Relaxed structures from a DFT study of the etch step (*Si)2(*SiH)SiH + OH(g) → (*Si)2(*SiH)Si• + H2O(g) (OH• taking H) on Si(100)-(2×1), with one H on each dimer atom

They can include metastable forms, forms that only their symmetry keeps from distorting, and reference structures, such as a clean host or a free molecule. Many lattices were held, and may come from another functional. Learned potentials proposed many of the starting structures, and made any amorphous part.

A slab (25 H, 1 O and 56 Si atoms, net moment 1 μB), relaxed in r2SCAN+rVV10 with the first 32 atoms held:
82
Lattice="10.8715 0 0 0 10.8715 0 0 0 25" pbc="T T F"
H 0.806 0.806 6.005
H 6.239 0.804 6
H 1.912 1.912 6.005
H 7.35 1.914 6
H 3.524 3.524 6.005
H 8.957 3.522 6
H 4.63 4.63 6.005
H 10.068 4.632 6
H 0.804 6.239 6
H 6.242 6.242 6.005
H 7.348 7.348 6.005
H 1.914 7.35 6
H 3.522 8.957 6
H 8.959 8.959 6.005
H 4.632 10.068 6
H 10.066 10.066 6.005
Si 0 0 6.928
Si 5.436 0 6.928
Si 2.718 2.718 6.928
Si 8.154 2.718 6.928
Si 0 5.436 6.928
Si 5.436 5.436 6.928
Si 2.718 8.154 6.928
Si 8.154 8.154 6.928
Si 4.077 1.359 8.287
Si 9.513 1.359 8.287
Si 1.359 4.077 8.287
Si 6.795 4.077 8.287
Si 4.077 6.795 8.287
Si 9.513 6.795 8.287
Si 1.359 9.513 8.287
Si 6.795 9.513 8.287
Si 8.131 0.023 9.642
Si 5.457 2.697 9.643
Si 10.849 2.742 9.642
Si 8.177 5.413 9.641
Si 2.692 5.46 9.642
Si 0.021 8.131 9.641
Si 5.415 8.174 9.643
Si 2.742 10.848 9.64
Si 1.36 1.359 10.913
Si 4.073 4.079 10.917
Si 6.8 6.797 10.919
Si 9.509 9.509 10.916
Si 6.795 1.361 11.081
Si 9.514 4.08 11.081
Si 1.353 6.793 11.081
Si 4.077 9.511 11.079
Si 10.87 -0.001 12.222
Si 2.722 2.716 12.233
Si 5.435 5.434 12.229
Si 8.164 8.144 12.24
Si 8.155 2.723 12.479
Si 10.862 5.444 12.489
Si 2.708 8.158 12.477
Si 5.44 10.866 12.476
Si 9.585 1.28 13.711
Si 4.005 1.426 13.718
Si 1.421 4.001 13.717
Si 6.723 4.159 13.721
Si 4.149 6.733 13.713
Si 6.873 9.434 13.716
Si 1.272 9.588 13.717
Si 9.439 6.87 13.753
Si 2.215 0.496 14.931
Si 0.512 2.194 14.922
Si 4.941 3.213 14.932
Si 3.248 4.907 14.87
Si 5.939 7.65 14.936
Si 8.659 10.368 14.934
Si 7.639 5.946 14.951
Si 10.362 8.67 14.954
H 2.583 0.126 16.33
H 0.137 2.55 16.328
H 5.309 2.845 16.33
H 5.551 8.031 16.325
H 8.277 10.759 16.324
H 0.951 5.483 16.434
O 10.857 5.533 16.446
H 7.98 5.564 16.352
H 10.747 8.336 16.353
H 10.583 4.647 16.706

A slab (25 H, 1 O and 56 Si atoms, net moment 1 μB), relaxed in r2SCAN+rVV10 with the first 32 atoms held:
82
Lattice="10.8715 0 0 0 10.8715 0 0 0 25" pbc="T T F"
H 0.806 0.806 6.005
H 6.239 0.804 6
H 1.912 1.912 6.005
H 7.35 1.914 6
H 3.524 3.524 6.005
H 8.957 3.522 6
H 4.63 4.63 6.005
H 10.068 4.632 6
H 0.804 6.239 6
H 6.242 6.242 6.005
H 7.348 7.348 6.005
H 1.914 7.35 6
H 3.522 8.957 6
H 8.959 8.959 6.005
H 4.632 10.068 6
H 10.066 10.066 6.005
Si 0 0 6.928
Si 5.436 0 6.928
Si 2.718 2.718 6.928
Si 8.154 2.718 6.928
Si 0 5.436 6.928
Si 5.436 5.436 6.928
Si 2.718 8.154 6.928
Si 8.154 8.154 6.928
Si 4.077 1.359 8.287
Si 9.513 1.359 8.287
Si 1.359 4.077 8.287
Si 6.795 4.077 8.287
Si 4.077 6.795 8.287
Si 9.513 6.795 8.287
Si 1.359 9.513 8.287
Si 6.795 9.513 8.287
Si 8.131 0.025 9.636
Si 5.456 2.691 9.647
Si 10.847 2.744 9.638
Si 8.185 5.41 9.643
Si 2.692 5.46 9.637
Si 0.026 8.122 9.643
Si 5.41 8.177 9.636
Si 2.744 10.851 9.648
Si 1.344 1.366 10.924
Si 4.07 4.091 10.924
Si 6.798 6.797 10.901
Si 9.51 9.509 10.901
Si 6.801 1.359 11.082
Si 9.525 4.071 11.086
Si 1.364 6.782 11.086
Si 4.076 9.507 11.082
Si 2.76 2.675 12.212
Si 5.453 5.437 12.222
Si 8.143 8.164 12.213
Si 10.87 10.854 12.223
Si 8.168 2.714 12.48
Si 0.009 5.426 12.49
Si 2.721 8.139 12.479
Si 5.442 10.864 12.471
Si 9.598 1.267 13.709
Si 4.014 1.421 13.719
Si 6.739 4.154 13.71
Si 4.167 6.709 13.709
Si 9.424 6.882 13.691
Si 6.871 9.436 13.717
Si 1.281 9.567 13.711
Si 1.067 4.367 14.374
Si 2.231 0.475 14.915
Si 4.96 3.204 14.915
Si 7.656 5.951 14.927
Si 5.946 7.642 14.928
Si 10.355 8.65 14.927
Si 8.664 10.361 14.928
Si 0.518 2.14 14.962
Si 3.295 4.917 14.961
O 0.191 5.244 15.528
H 2.614 0.098 16.308
H 5.337 2.822 16.308
H 8.034 5.58 16.321
H 5.56 8.018 16.321
H 10.726 8.273 16.321
H 8.288 10.747 16.321
H 0.093 2.297 16.392
H 0.393 5.047 16.449
H 3.138 5.341 16.392

A slab (25 H, 1 O and 56 Si atoms, net moment 1 μB), relaxed in r2SCAN+rVV10 with the first 32 atoms held:
82
Lattice="10.8715 0 0 0 10.8715 0 0 0 25" pbc="T T F"
H 0.806 0.806 6.005
H 6.239 0.804 6
H 1.912 1.912 6.005
H 7.35 1.914 6
H 3.524 3.524 6.005
H 8.957 3.522 6
H 4.63 4.63 6.005
H 10.068 4.632 6
H 0.804 6.239 6
H 6.242 6.242 6.005
H 7.348 7.348 6.005
H 1.914 7.35 6
H 3.522 8.957 6
H 8.959 8.959 6.005
H 4.632 10.068 6
H 10.066 10.066 6.005
Si 0 0 6.928
Si 5.436 0 6.928
Si 2.718 2.718 6.928
Si 8.154 2.718 6.928
Si 0 5.436 6.928
Si 5.436 5.436 6.928
Si 2.718 8.154 6.928
Si 8.154 8.154 6.928
Si 4.077 1.359 8.287
Si 9.513 1.359 8.287
Si 1.359 4.077 8.287
Si 6.795 4.077 8.287
Si 4.077 6.795 8.287
Si 9.513 6.795 8.287
Si 1.359 9.513 8.287
Si 6.795 9.513 8.287
Si 8.128 0.025 9.642
Si 5.458 2.696 9.642
Si 10.855 2.729 9.64
Si 8.173 5.427 9.64
Si 2.694 5.46 9.643
Si 0.024 8.13 9.645
Si 5.425 8.171 9.641
Si 2.727 10.852 9.64
Si 1.342 1.341 10.944
Si 4.076 4.078 10.916
Si 6.813 6.812 10.944
Si 9.509 9.514 10.915
Si 9.52 4.084 11.046
Si 4.07 9.505 11.048
Si 6.794 1.36 11.083
Si 1.361 6.795 11.087
Si 2.714 2.716 12.231
Si 5.436 5.443 12.232
Si 8.178 8.185 12.274
Si 10.838 10.848 12.273
Si 8.161 2.752 12.447
Si 5.403 10.863 12.447
Si 10.866 5.42 12.465
Si 2.738 8.158 12.47
Si 9.577 1.338 13.716
Si 4 1.427 13.709
Si 1.442 4.004 13.724
Si 6.724 4.155 13.709
Si 4.152 6.714 13.731
Si 9.454 6.852 13.728
Si 6.817 9.446 13.717
Si 1.307 9.58 13.725
Si 2.216 0.51 14.942
Si 0.515 2.217 14.944
Si 4.946 3.207 14.916
Si 3.246 4.909 14.942
Si 7.646 5.939 14.938
Si 5.939 7.64 14.95
Si 8.29 10.735 14.947
Si 0.023 8.149 15.067
O 1.163 7.162 15.778
H 10.133 8.867 16.134
H 2.593 0.14 16.338
H 7.849 0.304 16.302
H 0.135 2.592 16.339
H 5.331 2.821 16.307
H 8.017 5.558 16.335
H 5.569 8.019 16.345
H 2.927 5.214 16.365
H 0.866 6.583 16.486

A slab (25 H, 1 O and 56 Si atoms, net moment 1 μB), relaxed in r2SCAN+rVV10 with the first 32 atoms held:
82
Lattice="10.8715 0 0 0 10.8715 0 0 0 25" pbc="T T F"
H 0.806 0.806 6.005
H 6.239 0.804 6
H 1.912 1.912 6.005
H 7.35 1.914 6
H 3.524 3.524 6.005
H 8.957 3.522 6
H 4.63 4.63 6.005
H 10.068 4.632 6
H 0.804 6.239 6
H 6.242 6.242 6.005
H 7.348 7.348 6.005
H 1.914 7.35 6
H 3.522 8.957 6
H 8.959 8.959 6.005
H 4.632 10.068 6
H 10.066 10.066 6.005
Si 0 0 6.928
Si 5.436 0 6.928
Si 2.718 2.718 6.928
Si 8.154 2.718 6.928
Si 0 5.436 6.928
Si 5.436 5.436 6.928
Si 2.718 8.154 6.928
Si 8.154 8.154 6.928
Si 4.077 1.359 8.287
Si 9.513 1.359 8.287
Si 1.359 4.077 8.287
Si 6.795 4.077 8.287
Si 4.077 6.795 8.287
Si 9.513 6.795 8.287
Si 1.359 9.513 8.287
Si 6.795 9.513 8.287
Si 8.13 0.025 9.636
Si 5.455 2.693 9.646
Si 10.846 2.745 9.639
Si 8.189 5.408 9.645
Si 2.69 5.462 9.639
Si 0.028 8.119 9.645
Si 5.409 8.178 9.636
Si 2.743 10.851 9.645
Si 1.345 1.364 10.92
Si 4.067 4.089 10.921
Si 6.797 6.796 10.898
Si 9.511 9.51 10.899
Si 6.797 1.359 11.08
Si 9.532 4.077 11.095
Si 1.362 6.778 11.096
Si 4.075 9.51 11.082
Si 2.753 2.678 12.209
Si 5.447 5.439 12.217
Si 8.136 8.17 12.208
Si 10.87 10.856 12.219
Si 8.164 2.715 12.473
Si 0.024 5.414 12.519
Si 2.719 8.146 12.48
Si 5.438 10.869 12.475
Si 9.596 1.272 13.701
Si 4.005 1.429 13.719
Si 6.727 4.151 13.704
Si 4.164 6.711 13.705
Si 9.427 6.893 13.675
Si 6.871 9.441 13.719
Si 1.278 9.576 13.715
Si 1.048 4.401 14.47
Si 2.222 0.489 14.921
Si 4.942 3.216 14.918
Si 7.65 5.955 14.903
Si 5.942 7.648 14.928
Si 10.353 8.654 14.93
Si 8.666 10.367 14.926
Si 0.497 2.149 14.979
Si 3.291 4.948 14.996
O 0.321 5.264 15.719
H 10.309 4.999 15.999
H 2.606 0.11 16.312
H 5.331 2.829 16.306
H 8.06 5.565 16.291
H 5.562 8.011 16.325
H 10.719 8.271 16.322
H 8.289 10.758 16.317
H 0.043 2.251 16.404
H 3.201 5.389 16.421

A slab (25 H, 1 O and 56 Si atoms, net moment 1 μB), relaxed in r2SCAN+rVV10 with the first 32 atoms held:
82
Lattice="10.8715 0 0 0 10.8715 0 0 0 25" pbc="T T F"
H 0.806 0.806 6.005
H 6.239 0.804 6
H 1.912 1.912 6.005
H 7.35 1.914 6
H 3.524 3.524 6.005
H 8.957 3.522 6
H 4.63 4.63 6.005
H 10.068 4.632 6
H 0.804 6.239 6
H 6.242 6.242 6.005
H 7.348 7.348 6.005
H 1.914 7.35 6
H 3.522 8.957 6
H 8.959 8.959 6.005
H 4.632 10.068 6
H 10.066 10.066 6.005
Si 0 0 6.928
Si 5.436 0 6.928
Si 2.718 2.718 6.928
Si 8.154 2.718 6.928
Si 0 5.436 6.928
Si 5.436 5.436 6.928
Si 2.718 8.154 6.928
Si 8.154 8.154 6.928
Si 4.077 1.359 8.287
Si 9.513 1.359 8.287
Si 1.359 4.077 8.287
Si 6.795 4.077 8.287
Si 4.077 6.795 8.287
Si 9.513 6.795 8.287
Si 1.359 9.513 8.287
Si 6.795 9.513 8.287
Si 8.134 0.024 9.647
Si 5.459 2.692 9.638
Si 10.847 2.738 9.647
Si 8.179 5.413 9.638
Si 2.692 5.467 9.645
Si 0.025 8.13 9.639
Si 5.404 8.18 9.645
Si 2.742 10.847 9.639
Si 1.373 1.353 10.926
Si 4.079 4.078 10.902
Si 6.792 6.793 10.904
Si 9.519 9.498 10.926
Si 6.794 1.359 11.082
Si 9.512 4.078 11.082
Si 1.354 6.808 11.087
Si 4.063 9.518 11.089
Si 10.825 0.046 12.215
Si 2.721 2.733 12.225
Si 5.447 5.423 12.213
Si 8.139 8.151 12.225
Si 5.425 0.004 12.479
Si 8.148 2.723 12.479
Si 10.867 5.448 12.478
Si 2.709 8.161 12.495
Si 9.577 1.296 13.732
Si 3.996 1.448 13.711
Si 1.437 4.02 13.709
Si 6.718 4.154 13.716
Si 4.169 6.705 13.689
Si 9.425 6.878 13.711
Si 6.855 9.436 13.711
Si 1.661 9.214 14.39
Si 0.493 2.242 14.922
Si 4.927 3.229 14.931
Si 3.236 4.938 14.924
Si 7.644 5.945 14.93
Si 5.936 7.637 14.925
Si 8.633 10.379 14.924
Si 2.206 0.575 14.967
Si 10.3 8.665 14.971
O 2.543 8.346 15.546
H 0.124 2.626 16.317
H 5.301 2.848 16.326
H 2.86 5.306 16.319
H 8.025 5.569 16.323
H 5.565 8.009 16.32
H 8.247 10.749 16.318
H 2.635 0.424 16.397
H 10.447 8.232 16.4
H 2.367 8.572 16.466
